crystal  case  theory  remark  result
Mo(c-CCHCHCHCHCH)(C6H6)* → Mo(C6H6)* + c-CCHCHCHCHCH* on Mo(111)  -  r2SCAN+rVV10//rev-vdW-DF2  this method puts whole depositions too far uphill  reaction energy (each species adsorbed separately) -0.32 eV
clean Ru(0001) surface  reaction benzotriazole → C6H4N3* + H* (by N-H scission), slab cell with a surface area of 1.01 nm²  RPBE//r2SCAN+rVV10  not checked against measurements  reaction energy (from the separated reactants to the adsorbed products, with the surface annealed) -0.72 eV